First-principles data

transition-state theory on rev-vdW-DF2//r²SCAN+rVV10 predicts that the reaction Hf(OtBu)4 → C16H35HfO4* + H* (by C-H scission, on the surface's metal atoms; Hf(OtBu)4 = tetrakis(tert-butoxo)hafnium) on Ru(0001) + (2×2)-O_hcp at θ = 1/4 (lateral cell area 1.76 nm², under 10 Pa of gas) (remark: this method missed its lab check on sticking probabilities; includes a rearrangement of the surface; with estimated vibrations) has a Arrhenius activation energy of the reaction from the adsorbed state (250 °C) of 0.39 eV and a log10 of the rate constant of the reaction from the adsorbed state in s⁻¹ (250 °C) of 8.9.

transition-state theory on optB88-vdW//r²SCAN+rVV10 gives the reaction Si-H* + Ru(tmm)(CO)3 → Si-Ru(CO)3(tmm·H)* (Ru(tmm)(CO)3 = tricarbonyl(trimethylenemethane)ruthenium) on (110)-oriented silicon terminated with one hydrogen per topmost surface atom (lateral cell area 1.25 nm², under 10 Pa of gas) (remark: r2SCAN+rVV10 missed its lab check on sticking probabilities; from a constrained structure, not a true saddle; with estimated vibrations) a Arrhenius activation energy of the reaction from the adsorbed state (250 °C) of 1.57 eV, a log10 of the rate constant of the reaction from the adsorbed state in s⁻¹ (250 °C) of -2.0, a log10 of the reverse rate constant in s⁻¹ (250 °C) of 3.0 and a log10 of the forward rate per site in s⁻¹, ignoring the reverse reaction (250 °C) of -10.8.

transition-state theory on optB88-vdW//r²SCAN+rVV10 gives the reaction O-H* + MoO2Cl2 → O-MoO2Cl* + HCl at a full inhibitor layer of pyridine (bound by pyridine → C5H4N* + H*; 2.0 per nm²), less one molecule per cell, on amorphous MoO3 with 4.1 OH per nm² (a model of molybdenum's native oxide) (1.46 nm² cell, gas at 10 Pa) (remark: not checked against measurements; a lower path may exist; from a constrained structure, not a true saddle; its electronic state is in doubt; one patch of a glass that a learned potential made; the constraint may raise the top; with estimated vibrations) a Arrhenius activation energy of the reaction from the adsorbed state (400 °C) of 1.09 eV and a log10 of the rate constant of the reaction from the adsorbed state in s⁻¹ (400 °C) of 5.1.

transition-state theory on r²SCAN+rVV10 gives the reaction MoO2(acac)2 → MoO(acac)2* + O* (MoO2(acac)2 = bis(acetylacetonato)dioxomolybdenum) at a full inhibitor layer of acetylacetone (enol) (bound by Hacac → C5H7O2* + ½ H2; 2.7 per nm²) on bare W(110) surface (lateral cell area 1.48 nm², under 10 Pa of gas) (remark: not checked against measurements; from a constrained structure, not a true saddle; other bonds change too; the inhibitors move aside, over an unknown barrier; the top may be a constrained point on the way into the layer; with estimated vibrations) a Arrhenius activation energy of the reaction from the adsorbed state (250 °C) of 0.91 eV, a log10 of the prefactor of the reaction from the adsorbed state in s⁻¹ (250 °C) of 12.1, a log10 of the rate constant of the reaction from the adsorbed state in s⁻¹ (250 °C) of 3.3, a log10 of the reverse rate constant in s⁻¹ (250 °C) of -2.2 and a log10 of the forward rate per site in s⁻¹, ignoring the reverse reaction (250 °C) of -3.4.

transition-state theory on r²SCAN+rVV10 predicts that the reaction Ru(PhEt)(Et-chd) → Ru(Et-chd)* + PhEt* (Ru(PhEt)(Et-chd) = (1-ethyl-1,4-cyclohexadiene)(ethylbenzene)ruthenium) on bare Cu(111) surface (lateral cell area 1.48 nm², under 10 Pa of gas) (remark: this method missed its lab check on sticking probabilities; the saddle may be that of another motion) has a Arrhenius activation energy of the reaction from the adsorbed state (250 °C) of 0.83 eV, a log10 of the prefactor of the reaction from the adsorbed state in s⁻¹ (250 °C) of 12.7, a log10 of the rate constant of the reaction from the adsorbed state in s⁻¹ (250 °C) of 4.7, a log10 of the reverse rate constant in s⁻¹ (250 °C) of 0.1 and a log10 of the forward rate per site in s⁻¹, ignoring the reverse reaction (250 °C) of 3.0.

transition-state theory on r²SCAN+rVV10 gives the reaction [C8H17O3P]H* + Ru(EtCp)2 → [C8H17O3P]Ru(EtCp)* + EtCpH (Ru(EtCp)2 = bis(ethylcyclopentadienyl)ruthenium) at a full inhibitor layer of octylphosphonic acid (bound by OctPO3H2 + OH* → PC8H18O3* + H2O; 4.1 per nm²) on a-SiO$_{2}$ with an OH site density of 4.1 sites/nm² (lateral cell area 1.45 nm², under 10 Pa of gas) (remark: not checked against measurements; from a constrained structure, not a true saddle; one patch of a glass that a learned potential made; the slab has a lower form; with estimated vibrations) a Arrhenius activation energy of the reaction from the adsorbed state (250 °C) of 5.65 eV, a log10 of the prefactor of the reaction from the adsorbed state in s⁻¹ (250 °C) of 11.1, a log10 of the rate constant of the reaction from the adsorbed state in s⁻¹ (250 °C) of -43.3 and a log10 of the reaction probability per collision (250 °C) of -56.6.

transition-state theory on r²SCAN+rVV10 predicts that the reaction MoO2(acac)2 → C10H13MoO6* + H* (by C-H scission; MoO2(acac)2 = bis(acetylacetonato)dioxomolybdenum) on bare Pt(111) surface (lateral cell area 1.67 nm², under 10 Pa of gas) (remark: this method missed its lab check on sticking probabilities; its electronic state is in doubt) has a Arrhenius activation energy of the reaction from the adsorbed state (250 °C) of 0.85 eV, a log10 of the prefactor of the reaction from the adsorbed state in s⁻¹ (250 °C) of 15.4, a log10 of the rate constant of the reaction from the adsorbed state in s⁻¹ (250 °C) of 7.2, a log10 of the reverse rate constant in s⁻¹ (250 °C) of 2.5 and a log10 of the reaction probability per collision (250 °C) of 0.0.

transition-state theory on rev-vdW-DF2//r²SCAN+rVV10 predicts that the reaction [C4H9S]* + NiCp2 → C5H5* + [C4H9S]Ni(C5H5) (NiCp2 = bis(cyclopentadienyl)nickel) at a full inhibitor layer of butanethiol (bound by BuSH → C4H9S* + ½ H2; 5.6 per nm²), less one molecule per cell, on clean (100) surface of TiN (lateral cell area 1.78 nm², under 10 Pa of gas) (remark: not checked against measurements; from a constrained structure, not a true saddle; the reference layer relaxed to a lower form; with estimated vibrations) has a Arrhenius activation energy of the reaction from the adsorbed state (250 °C) of 4.33 eV, a log10 of the rate constant of the reaction from the adsorbed state in s⁻¹ (250 °C) of -28.8 and a log10 of the reaction probability per collision (250 °C) of -42.6.

transition-state theory on ωB97M-V//r²SCAN+rVV10 gives the reaction HfCl4 → HfCl3* + Cl* at a full inhibitor layer of butanoic acid (bound by nPrCOOH + OH* → C4H7O2* + H2O; 5.0 per nm²) on a-HfO$_{2}$ with an OH site density of 6.7 sites/nm² (lateral cell area 1.19 nm², under 10 Pa of gas) (remark: not checked against measurements; from a constrained structure, not a true saddle; one patch of a glass that a learned potential made; the inhibitors move aside, over an unknown barrier; the top may be a constrained point on the way into the layer; the top of the way in, as none of the reaction's own was located; with estimated vibrations) a Arrhenius activation energy of the reaction from the adsorbed state (250 °C) of 0.67 eV, a log10 of the rate constant of the reaction from the adsorbed state in s⁻¹ (250 °C) of 5.0 and a log10 of the forward rate per site in s⁻¹, ignoring the reverse reaction (250 °C) of -3.3.

transition-state theory on optB88-vdW//r²SCAN+rVV10 gives the reaction O-H* + Ru(acac)2(CO)2 → O-Ru(acac)(CO)2* + Hacac (Ru(acac)2(CO)2 = bis(acetylacetonato)dicarbonylruthenium) on a-Al$_{2}$O$_{3}$ with an OH site density of 7.2 sites/nm² (lateral cell area 2.22 nm², under 10 Pa of gas) (remark: r2SCAN+rVV10 missed its lab check on sticking probabilities; one patch of a glass that a learned potential made; the slab has a lower form) a Arrhenius activation energy of the reaction from the adsorbed state (250 °C) of 1.73 eV, a log10 of the rate constant of the reaction from the adsorbed state in s⁻¹ (250 °C) of -2.5, a log10 of the reverse rate constant in s⁻¹ (250 °C) of 5.3 and a log10 of the reaction probability per collision (250 °C) of -9.5.

transition-state theory on rev-vdW-DF2//r²SCAN+rVV10 predicts that the reaction Ru(dmpd)* + H2 → RuH* + Hdmpd on amorphous Si3N4 with 4.3 NH2 and 4.3 NH per nm², carrying the product of N-H* + Ru(dmpd)2 → N-Ru(dmpd)* + Hdmpd (lateral cell area 1.16 nm², under 10 Pa of gas) (remark: not checked against measurements; a spin crossing wasn't calculated; its edge-sharing tetrahedra may be unusually reactive; one patch of a glass that a learned potential made; the precursor's own reaction is doubtful; the saddle covers only part of the step; the slab has a lower form) has a Arrhenius activation energy of the reaction from the adsorbed state (250 °C) of 0.53 eV, a log10 of the rate constant of the reaction from the adsorbed state in s⁻¹ (250 °C) of 8.5, a log10 of the reverse rate constant in s⁻¹ (250 °C) of 11.9 and a log10 of the forward rate per site in s⁻¹, ignoring the reverse reaction (250 °C) of -1.9.

transition-state theory on rev-vdW-DF2//r²SCAN+rVV10 predicts that the reaction [C4H9S]* + Hf(NMe2)4 → NMe2* + [C4H9S]Hf(NMe2)3 (Hf(NMe2)4 = tetrakis(dimethylamido)hafnium) at a full inhibitor layer of butanethiol (bound by BuSH → C4H9S* + ½ H2; 5.0 per nm²) on Mo(110) with a (2×1) overlayer of 0.5 ML O in threefold hollow sites (lateral cell area 1.82 nm², under 10 Pa of gas) (remark: not checked against measurements; from a constrained structure, not a true saddle; with estimated vibrations) has a Arrhenius activation energy of the reaction from the adsorbed state (250 °C) of 4.01 eV, a log10 of the rate constant of the reaction from the adsorbed state in s⁻¹ (250 °C) of -30.9 and a log10 of the reaction probability per collision (250 °C) of -45.2.